Calculated properties

Compound & Symmetry & System & Functional & Remark & Result \\
\hline
InGaZnO4 & P2/m & Si on Ga's site next to a vacancy of In, Ga and Zn ordered in rows, charge -2, on the In site with 6 O at 2.15 to 2.21 Å, atom: Si with 4 O at 1.62 to 1.68 Å, part of the defect & PBEsol ΔSCF on r2SCAN geometries & such values missed their lab check; the frozen core may make Si's shifts 10 to 20% too large & core-level Si 2p binding-energy shift (relative to Si on Ga's site at charge +1) -0.99 eV \\
gas-phase dissociative electron attachment e⁻ + TaF4(OiPr) → TaF3(OiPr) + F⁻ & - & - & PBE0-D3(BJ)//ωB97X-D3(BJ) & not checked against measurements & thermochemical threshold energy at 0 K 2.72 eV \\
gas-phase reaction SnMe(OMe)3 → Sn(OMe)3 + Me & - & - & ωB97M-V//PBE0-D3(BJ) & - & bond dissociation enthalpy at 298 K 287.1 kJ/mol; Gibbs energy of reaction at 298 K and 1 bar 238 kJ/mol; Gibbs energy of reaction at 500 K and 1 bar 204 kJ/mol; Gibbs energy of reaction at 700 K and 1 bar 171 kJ/mol \\
amorphous AlF3 & - & reaction AlI2* + F* + SiI4(g) → AlI3* + SiFI3(g) at a top Al atom (originally bonded to 5 F), 1.39 nm² cell & HSE06-D3(BJ)//r2SCAN+rVV10 & not checked against measurements; a state may be metastable; one site of one small amorphous model & reaction energy of the ligand's uptake 0.79 eV \\
gas-phase ligand exchange between MoO₂F₂ and Al(CH₃)₂Cl to form MoO₂ClF and Al(CH₃)₂F & - & - & ωB97M-V//ωB97X-D3(BJ) & not checked against measurements & reaction enthalpy at 298 K -20.7 kJ/mol; Gibbs energy of reaction at 100 °C and 1 bar -23.9 kJ/mol; Gibbs energy of reaction at 200 °C and 1 bar -24.7 kJ/mol; Gibbs energy of reaction at 300 °C and 1 bar -25.6 kJ/mol; Gibbs energy of reaction at 400 °C and 1 bar -26.4 kJ/mol \\
β-Si3N4(0001) with 6.0 OH and 6.0 NH per nm² & - & ordered monolayer of the silanetriol C8H20O3Si (O-H* + R-Si(OH)3 → O-Si(OH)2R* + H2O, R = octyl), 4 molecules per nm², 2 per cell & BEEF-vdW on rev-vdW-DF2 geometries & this kind of calculation missed its lab check; such changes were mostly too negative; the silanes aren't cross-linked & change in work function on coating (the step in the vacuum level, with no band bending) -1.50 eV \\
K2SnBi & Pbcm & r2SCAN structure, axes c < a < b & LAK + Boltzmann transport with a constant relaxation time & the same calculation in r2SCAN missed its lab check on Hall coefficients for a constant mean free path; without dispersion, so weakly bound layers or chains may lie too far apart; a component's sign depends on the scattering that is assumed; so anisotropic that a polycrystal's value can lie far from the mean & ordinary weak-field Hall coefficient at 295 K (negative if electron-like) (field along a) -7.04 ×10⁻¹⁰ m³/C; ordinary weak-field Hall coefficient at 295 K (negative if electron-like) (field along b) 39.8 ×10⁻¹⁰ m³/C; ordinary weak-field Hall coefficient at 295 K (negative if electron-like) (field along c) -208 ×10⁻¹⁰ m³/C; ordinary weak-field Hall coefficient at 295 K (negative if electron-like) (averaged over directions) -58.5 ×10⁻¹⁰ m³/C \\
an intermediate of the gas-phase ligand exchange Ta(CH3O)5 + BH3 → TaH(CH3O)4 + BH2OCH3 & - & singlet, with both the old and the new bonds & r2SCAN-D4//ωB97X-D3(BJ) & not checked against measurements & enthalpy at 298 K relative to the separated reactants -144.4 kJ/mol \\
MoF2 adsorbed on Mo(321) & - & - & RPBE//rev-vdW-DF2 & the same calculation in rev-vdW-DF2 missed its lab check; some starts fell apart, so it may be short-lived & formation energy (against Mo(s), HF(g) and H2(g)) -1.88 eV \\
monoclinic HfO₂ & - & Os substituting for Hf, net spin moment: 3 μB for charge +1, 2 μB for charge 0 & HSE06 & such values missed their lab check & relaxation energy (charge +1, from the geometry of charge 0) 0.82 eV; Huang Rhys factor (charge +1, from the geometry of charge 0) 16; effective phonon energy (charge +1, along the +1/0 configuration coordinate) 42 meV; relaxation energy (charge 0, from the geometry of charge +1) 0.84 eV; Huang Rhys factor (charge 0, from the geometry of charge +1) 17; effective phonon energy (charge 0, along the +1/0 configuration coordinate) 42 meV \\
gas-phase dissociative electron attachment e⁻ + LuMe3 → LuMe2 + CH3⁻ & - & - & CCSD(T)//ωB97X-D3(BJ) & not checked against measurements & thermochemical threshold energy at 0 K 2.74 eV \\
wurtzite AlN with In on 16.7% of the cation sites & - & (0001) film at +1% biaxial strain, one quasi-random Al40In8N48 cell, single domain & LDA & not checked against measurements & piezoelectric constant e33 1.64 C/m²; piezoelectric constant e31 -0.59 C/m²; piezoelectric constant e15 -0.33 C/m²; piezoelectric constant e31,f of a clamped film -1.12 C/m² \\
Al₂Ti & #65 & Al–Ti vacancy pair, with lattice parameters ordered a < b & r2SCAN + transition-state theory with r2SCAN vibrations & this method missed its lab check on diffusion in compounds; a lower path may exist; uses lower magnetic states in which it wasn't relaxed & log10 of the defect's own diffusion coefficient in cm²/s at 300 °C (along c) -17.6 \\
wurtzite ZnO & P63mc & Li on Zn's site next to a vacancy of Zn, charge -2, spin 1/2, about C1 symmetry, nucleus: O with 2 Zn at 1.97 Å and 1 Li at 1.98 Å, with the most spin & DD-PBE0 on HSE06 geometries & - & isotropic ¹⁷O hyperfine coupling a -50.8 MHz; axial ¹⁷O hyperfine coupling b (A∥ = a + 2b) -132 MHz; quadrupole coupling eQVzz/h of ¹⁷O -14.5 MHz; net spin on the atom (in its Voronoi cell) 0.906 electrons \\
In-Ga-Zn oxide (amorphous, 2:2:1 metal atomic ratio) & - & O atom (bonded to 3 In; 3.08 Å from the defect) at interstitial H (charge -1; as a hydroxyl; nearest metals Zn at 2.4 Å, Ga at 2.5 Å, In at 2.5 Å, In at 3.0 Å and Ga at 3.2 Å) & LAK on r2SCAN geometries & such values missed their lab check; a learned potential made the glass; it may ionize in a larger cell; metals trap two of the electrons, and in HSE06 such forms are almost never as stable as charge +1 & quadrupole coupling C_Q of ¹⁷O 4.05 MHz \\
TaC & Fm-3m & neutral Ta vacancy, removed Ta referred to the pure element & PBEsol on rescaled r2SCAN geometries & not checked against measurements & formation energy 4.13 eV \\
AsIn & - & F substituting for As, 1×10²⁰ cm⁻³ defects in the +2 charge state, F displaced from the lattice site on relaxation, without phonon–carrier scattering & r2SCAN + T-matrix and Boltzmann transport & this method missed its lab check on dopants that give free carriers; the defect's scattering is probably a little low; the host's gap nearly or wholly closes in this functional; rough, as a distortion around the defect is nearly unstable & lattice thermal conductivity at 300 K (with only the defect's force-constant change) 7.92 W/(m K) \\
monoclinic ZrO2 & P21/c & Cl on O's site next to a vacancy of O, charge -2, spin 1/2, on the O site with 4 Zr at a mean 2.21 Å and the O site with 3 Zr at a mean 2.09 Å, about C1 symmetry, nucleus: Zr with 7 O at 2.06 to 2.25 Å, 3.44 Å from the atom with the most spin & HSE06 & hardly checked against measurements for such a metal; the orbital term is left out, and may be large; the isotropic part lacks core polarization & axial ⁹¹Zr hyperfine coupling b (A∥ = a + 2b) 0.34 MHz \\
gas-phase dissociative ionization e⁻ + AlMe(OEt) → AlMe + OEt⁺ (rearranged) + 2 e⁻ & - & - & ωB97M-V//ωB97X-D3(BJ) & not checked against measurements & thermochemical threshold energy at 0 K 9.44 eV \\
H interstitial close to the Si(110)/SiO₂ interface & - & 0.2 Å on the Si side of interface 1, coordinated by 1 Si at charge +1 and by 1 Si at charge -1 & r2SCAN & one site in one model; its depth differs with its charge; the same calculation in HSE06 missed its lab check & effective correlation energy U (charge 0) -0.72 eV \\
4H-CSi & - & Hf substituting for C, polytype 4H, h site, charge q = +2, relaxed off-site into a configuration resembling Hf_i–V_C, free-carrier scattering omitted, directional average & HSE06 (partly with r2SCAN force constants) + T-matrix and Boltzmann transport & the same calculation in r2SCAN missed its lab check on dopants that give free carriers; the defect's scattering is probably a little low; rough, as it's largely extrapolated to long waves; from a small supercell, whose images affect the defect strongly & lattice thermal conductivity at 300 K (1e21 defects/cm³) 30.0 W/(m K) \\
gaseous HNCO⁻ & - & doublet, anion of: isocyanic acid & ωB97X-D3(BJ) & the ion is at best metastable & Hirshfeld charge on the O atom -0.41 e; Hirshfeld charge on the C atom -0.16 e; Hirshfeld charge on the NH group -0.43 e; Hirshfeld spin population on the O atom 0.23; Hirshfeld spin population on the C atom 0.57; Hirshfeld spin population on the NH group 0.20 \\
B₂Ti & #191 & Co interstitial & optB86b-vdW on r2SCAN geometries & not checked against measurements; may not be converged with the cell's size & solution energy (against bulk Co) 6.82 eV \\
pristine TiN(100) & - & reaction MoOCl4 → MoOCl3* + Cl* at a full inhibitor layer of aniline (bound by aniline → C6H6N* + ½ H2; 4.5 per nm²), supercell area 1.78 nm², p_gas = 10 Pa & transition-state theory on optB88-vdW//r2SCAN+rVV10 & not checked against measurements; an unconfirmed saddle; its electronic state is in doubt; the adsorbed precursor is ionized, so this holds only at about one per cell; the top may be a constrained point on the way into the layer; with estimated vibrations & log10 of the rate constant of the reaction from the adsorbed state in s⁻¹ (400 °C) 3.2 \\